formula; system; theory; remark; result
uncharged 180° domain wall in a CuInP2S6-type monolayer of CuYP2S6; started between two rows of mobile ions, two walls per 4 cells; r2SCAN+rVV10; "not checked against measurements; the wall may be at a saddle, and functionals differ widely"; "domain-wall energy per unit length (negative when stripes are favoured) -13.44 meV/Å; DW width, steepest-gradient estimate between rows 5.3 Å; polar displacement ratio u_max/u_0 (peak between walls over uniform layer) 1.04"
uncharged 180° wall between polar domains in SnS-structured monolayer SiS; initial guess with the wall lying between two rows, two walls every 6 cells; GGA-PBEsol; "not checked against measurements; the wall may be at a saddle, and functionals differ widely"; "domain-wall energy per unit length (negative when stripes are favoured) 196.05 meV/Å; polar displacement ratio u_max/u_0 (peak between walls over uniform layer) 0.99"